DFT results

Formula & Symmetry & System & Functional & Remark & Result \\
\hline
monoclinic Bi1 Sb11 Te12 & Pm & close dopant pair & r2SCAN+D3(BJ) & - & energy of the pair relative to the two isolated defects 0.000 eV \\
(110) tetragonal Cu2 Mg3 Rh1 surface & P4/mmm & 6.6 Å thick & r2SCAN+SOC & doubtful & mean density of states in a window of roughly ±0.2 eV centred on E_F 0.317 states/eV per atom \\
NaCl-type GaN & - & Ag_Ga, sublattice concentration 1/16 & DFT-r2SCAN & doubtful: the moment doesn't fit the electron count, so bands are partly filled on this k-mesh & M_tot per cell 1.556 Bohr magnetons; largest atomic spin magnetic moment 0.424 Bohr magnetons \\
tetragonal Al1 Ga1 Ni14 & P4/mmm & neutral Al_Ni (site 2 of 5), calculated in a cell of 32 atoms & DFT-r2SCAN & - & mean density of states in a window of roughly ±0.4 eV centred on E_F 0.872 states/eV per atom; spin polarization ratio near the Fermi energy -64.11 %; largest atomic spin magnetic moment 0.916 Bohr magnetons \\
(10-10) hexagonal Al1 Pt1 U1 surface & P-62m & 5.9 Å thick & DFT-PBEsol & - & surface energy σ 1.9 J/m² \\
cubic Ba2 Mg1 O6 Ru1 & Fm-3m & Sn_Mg, sublattice concentration 1/4 & r2SCAN+rVV10 & not the ground state & substitution energy 0.6 eV \\
LuCuO2 & P63/mmc & Ti substituting for Lu, 1 in 8 & DFT-PBEsol & - & substitution energy 2.3 eV \\
monoclinic Ba1 Cu2 In1 S1 Se3 & Cm & - & DFT-PBEsol & - & calculated energy gap 0.0 eV \\